| Formula | System | Theory | Remark | ¹⁷O quadrupolar coupling constant C_Q [MHz] |
|---|---|---|---|---|
| melt-quenched amorphous InGaZnO₄ (quench rate 270 K/ps) | O atom (bonded to 2 Ga and 1 Zn; 2.99 Å from the defect) at an O vacancy (charge 0; the missing O was bonded to 1 In, 2 Ga and 1 Zn; nearest metals Ga at 1.5 Å, Zn at 1.7 Å, Ga at 2.4 Å, In at 2.5 Å and In at 3.5 Å) | LAK on r2SCAN geometries | such values missed their lab check; a learned potential made the glass; the sign means little, as η is near 1 | 5.08 |